Within transition-state theory on ωB97M-V//r2SCAN+rVV10, the reaction SiCl2(g) + H* → SiHCl2* (insertion in a surface bond) at a surface Si atom on Si(001)-(2×1):H at an in-plane strain of +3.0% (in-plane supercell area 2.51 nm²) (remark: not checked against measurements) is found to have a log10 of the rate in s⁻¹ per unoccupied site for gas-phase reactant at 1 Torr crossing the barrier at 400 °C of -0.9, a log10 of the rate in s⁻¹ per unoccupied site for gas-phase reactant at 1 Torr crossing the barrier at 600 °C of -0.3, a log10 of the rate in s⁻¹ per unoccupied site for gas-phase reactant at 1 Torr crossing the barrier at 800 °C of 0.2, a log10 of the rate in s⁻¹ per unoccupied site for gas-phase reactant at 1 Torr crossing the barrier at 1000 °C of 0.5, a log10[k(400 °C)/s⁻¹], starting from the adsorbed state of 5.8 and a log10[k(600 °C)/s⁻¹], starting from the adsorbed state of 7.3.